Computed values

formula	symmetry	system	method	mobility of holes at 300 K by AMSET [cm²/(V s)]	Seebeck coefficient with 10¹⁹ holes per cm³ at 300 K by AMSET [μV/K]	peak power factor with holes at 300 K by AMSET [μW/(cm K²)]
Al1 C1 O1 Sc1	P6_3mc	temperature: 300, carriers: holes, doping: 19	AMSET in r2SCAN	88	334	26.5